First-principles data

a single Mg atom adsorbed at an A-type, square-microfaceted step of Al(111) was studied in DFT-PBEsol, where its energy at the lower step edge relative to the terrace equals -0.705 eV.